{"formula": "Ge2SSe", "sg": "Pmn21", "xc": "DFT-LDA", "average electron effective mass [mₑ]": 0.28}
{"formula": "SnSiO4", "sg": "Cmmm", "case": "constrained to the GeSiO4 lattice", "xc": "vdW-DF-cx", "average electron effective mass [mₑ]": 0.37}
{"formula": "BaSrZr2O6", "sg": "Pmm2", "case": "-1.5% uniaxial strain along [010]", "xc": "r²SCAN", "average electron effective mass [mₑ]": 0.85}
{"formula": "zinc-blende ZnS", "xc": "SCAN", "average electron effective mass [mₑ]": 0.19, "experiment": "electron mass = 0.34 m_e (zincblende, average mass at zone centre)"}
{"formula": "Sc2GaAlO6", "sg": "P-6m2", "xc": "GGA-PBEsol", "average electron effective mass [mₑ]": 0.54}
{"formula": "Sb4Se3Te3", "sg": "Pmn2_1", "case": "under biaxial strain of -0.5% in the (010) plane", "xc": "PBE+D3(BJ)", "remark": "doubtful: the k-points may have missed a band edge, or a crossing of bands", "average electron effective mass [mₑ]": 0.17}
{"formula": "Ag2PbGeTe4", "sg": "Ama2", "case": "under biaxial strain of -0.8% in the (001) plane", "xc": "optB88-vdW", "average electron effective mass [mₑ]": 0.67}
{"formula": "In3P2As", "sg": "Imm2", "xc": "DFT-LDA", "remark": "doubtful: the gap is so narrow that the bands may be inverted", "average electron effective mass [mₑ]": 0.02}
{"formula": "CsRbPtI6", "sg": "F-43m", "case": "-2.4% biaxial strain in the (111) plane, other dimensions held", "xc": "r²SCAN", "average electron effective mass [mₑ]": 0.34}
{"formula": "MgZnHf2O6", "sg": "R3", "xc": "PW91", "average electron effective mass [mₑ]": 0.43}
{"formula": "Ti2N2O", "sg": "Cmc2_1", "case": "uniaxial strain ε = -1% along [100]", "xc": "GGA-PBE", "remark": "doubtful: the k-points may have missed a band edge, or a crossing of bands", "average electron effective mass [mₑ]": 0.94}
{"formula": "NaAgO", "sg": "I4/mmm", "xc": "LAK", "average electron effective mass [mₑ]": 0.58}
{"formula": "Al2GaN3", "sg": "Cm", "xc": "GGA-PBE", "average electron effective mass [mₑ]": 0.29}
{"formula": "LiSbS2", "sg": "R-3m", "xc": "r2SCAN+D3(BJ)", "remark": "doubtful", "average electron effective mass [mₑ]": 0.30}
{"formula": "HfZr3S8", "sg": "P-4m2", "xc": "GGA-PBEsol", "average electron effective mass [mₑ]": 0.17}
{"formula": "GaAl3P2As2", "sg": "Pm", "case": "+2.4% uniaxial strain along [001]", "xc": "DFT-LDA", "average electron effective mass [mₑ]": 0.15}